DFT results

PBE+D3(BJ) gives SnGeCS (R3m) a formation energy per atom of 0.59 eV atom⁻¹. MACE-MPA-0 (machine-learned potential) predicts that GeBiSbTe4 (R3m) has a formation energy per atom of -0.04 eV atom⁻¹.